Ta (space group Im-3m), -0.5% biaxial strain parallel to (001) by GGA-PBEsol => resistivity at 300 K 12.3 μΩ cm [experiment: unstrained Ta (Im-3m): resistivity = 12.45 μΩ cm (293 K)]
TaTiC2 (space group P4/nmm), 2 + 2 superlattice by GGA-PBEsol => resistivity at 300 K 16.1 μΩ cm
C15 LaPt2 by GGA-PBEsol => resistivity at 300 K 27.7 μΩ cm
alpha-Ti (space group P63/mmc), at a pressure of 4.5 GPa by GGA-PBEsol => resistivity at 300 K 48.2 μΩ cm [experiment: Ti (P63/mmc) at ambient pressure: resistivity = 42 μΩ cm (bulk)]
rock salt LaTe, at a pressure of 1.5 GPa by GGA-PBEsol => resistivity at 300 K 22.3 μΩ cm [experiment: LaTe (NaCl type, Fm-3m) at ambient pressure: resistivity = 50 μΩ cm]
D022 NbGa3, +0.75% biaxial strain parallel to (001) by GGA-PBEsol => resistivity at 300 K 24.7 μΩ cm
Ti2NbCN2 (space group P3m1) by r²SCAN => resistivity at 300 K 31.7 μΩ cm
Nb2B (space group P-3m1), same cell size and shape as Nb2C by GGA-PBEsol => resistivity at 300 K 21.4 μΩ cm
Li (space group Im-3m) by GGA-PBEsol => resistivity at 300 K 11.1 μΩ cm [experiment: resistivity = 9.35 μΩ cm (298 K, conductivity)]
Ag (space group Fm-3m), +1.5% biaxial strain parallel to (001) by GGA-PBEsol (remark: doubtful: the k-mesh, or the interpolation on it, may be too coarse) => resistivity at 300 K 1.7 μΩ cm [experiment: unstrained Ag (fcc, Fm-3m): resistivity = 1.6 μΩ cm (293 K)]
NaCl-type SnAs by r²SCAN => resistivity at 300 K 9.4 μΩ cm [experiment: resistivity = 50 μΩ cm (298 K)]
AlCu (space group Pmmn), same cell size and shape as PtCu by GGA-PBEsol => resistivity at 300 K 5.7 μΩ cm [experiment: unstrained AlCu (C2/m): resistivity = 11.4 μΩ cm]